Formula	Symmetry	experimental value	Method	Result
orthorhombic LaTaO4	Pbca	-	r2SCAN meta-GGA	ΔE_hull 19 meV per atom; cohesive energy 7.38 eV/atom; mass density 7.67 g/cm³; DFT+SOC formation energy -3.500 eV/atom; cohesive energy including spin-orbit coupling 7.29 eV/atom
rhombohedral Ba3Al3P5	R-3c	density 3.624 g/cm³ (rhombohedral, 200 K, X-ray density)	r2SCAN+rVV10	ΔE_hull 0.0 meV per atom; cohesive energy 4.36 eV/atom; mass density 3.62 g/cm³